[HSE06] NiPtSi (P4/nmm), (100) surface, 12.4 Å slab: electronic density of states near the Fermi level (within about 0.2 eV) = 0.202 states/eV per atom
[HSE06] N5Nb2Zr3 (C2/m), (110) surface, 12.0 Å slab: electronic density of states near the Fermi level (within about 0.2 eV) = 0.256 states/eV per atom